{"compound": "LuCa2LiSe4", "space_group": "Cmmm", "method": "r2SCAN+rVV10", "volume [Å³ per atom]": 24.2}
{"compound": "RaGa2Ge2", "space_group": "I4/mmm", "method": "r2SCAN+rVV10", "volume [Å³ per atom]": 24.4}